Calculated properties

Compound; Space group; System; Theory; Remark; Result
Ag5Al; -; (10-10)-cut slab, film thickness ca. 9 Å, Miller–Bravais indices {11-20} in the underlying hexagonal lattice; vdW-DF3-opt1; doubtful; density of states N(E) averaged over approximately EF ± 0.2 eV 0.382 states/eV per atom
2H epsilon-gallium selenide; -; point defect Sn_{Se} (site 1 of 2), 1 out of 16; HSE06+D3(BJ); -; theoretical energy gap between occupied and unoccupied states 0.000 eV
neptunium monoselenide(110) surface; Fm-3m; t_film = 6.0 Å; HSE06; doubtful: it includes the strain energy of another functional's geometry; specific surface energy 0.3 J/m²
Li2H6S3O; Cm; -; HSE06+D3; doubtful; mh* (harmonic average over directions) 2.573 m0
MgAl2O4; Cmcm; Au substituting for Mg, 1 in 10; DSH; -; "theoretical energy gap between occupied and unoccupied states 4.913 eV; net μ_spin per cell 1 μB; largest local spin magnetic moment μ_spin 0.583 μB"
Sn5TeSe5; P-1; -; r2SCAN; -; "lattice constant a 5.957 Å; lattice constant b 7.192 Å; c 8.528 Å"
C4N2H12Br; P21/c; -; r2SCAN; -; formation energy from the elements -0.3 eV/atom
TiCuSb; I4/mmm; -; r2SCAN; -; "lattice constant a 3.918 Å; c 13.48 Å; crystallographic density Dx 7.485 g cm⁻³; average nearest-neighbor distance 2.723 Å; minimum nearest-neighbour distance 2.719 Å"
Fe4Co3Pd(100) surface; I4/mmm; t_film = 5.8 Å; PET-OMat-S (machine-learned potential); -; specific surface energy 2.1 J/m²
Sc6ZnSb2; P-62m; point defect Hf_{Sc} (12-fold site), 8.33% Hf doping; r2SCAN; -; density of states N(E) averaged over approximately EF ± 0.4 eV 1.133 states/eV per atom
RbMnVBr6(11-20) surface; P312; t_film = 10.0 Å; r2SCAN; doubtful: the reference from which the result counts may be unsound; specific surface energy 0.1 J/m²
NiO2; R-3m; sheet, 4 layers; HSE06+D3; -; theoretical minimum direct energy gap 2.904 eV